Formula  Symmetry  Theory  Average DOS within approximately ±0.2 eV of the Fermi level [states/eV per atom]  Mean carrier speed at the Fermi energy [10⁵ m/s]
Au2Si  Fm-3m, no. 225  OFR2  0.360  11.62